Simulation summary

NaKHCl (I-4m2)
functional: MACE-MPA-0 (machine-learned potential)
formation energy: -1.0 eV per atom

1T-HfS₂ (P-3m1), isolated sheet, 1 ML
functional: GGA-PBE
remark: doubtful: it includes the strain energy of another functional's geometry
formation energy: -1.6 eV per atom

kawazulite (Bi₂Te₂Se), isolated sheet, 1 ML
functional: vdW-DF2
formation energy: -0.3 eV per atom

LaAgW₂O₈ (C2/m)
functional: r²SCAN
remark: doubtful: it includes the strain energy of another functional's geometry
formation energy: -2.5 eV per atom

Cs6Cu2SO (P-3m1)
functional: PBE+D3(BJ)
formation energy: -0.3 eV per atom

SnSi₃SSe₇ (P1)
functional: PET-MAD-S 1.6 (machine-learned potential)
formation energy: -0.5 eV per atom

Pb₂MgMoO₆ (I4/m)
functional: GGA-PBE
formation energy: -1.8 eV per atom

MgSn₃O₄ (I4mm), isolated sheet, 1 ML
functional: r2SCAN+D3(BJ)
formation energy: -1.6 eV per atom

Ba2PtAuAs2 (P-6m2)
functional: PET-MAD-S 1.6 (machine-learned potential)
formation energy: -1.1 eV per atom

SnCuO₂ (P4mm)
functional: SevenNet-0 (machine-learned potential)
remark: doubtful: it includes the strain energy of another functional's geometry
formation energy: -0.9 eV per atom

ordered InAs₀.₂₅P₀.₇₅ (P-43m)
functional: PBE+D3(BJ)
formation energy: -0.2 eV per atom

Hf₂TiCN₂ (Imm2)
functional: r²SCAN
remark: doubtful: it includes the strain energy of another functional's geometry
formation energy: -1.7 eV per atom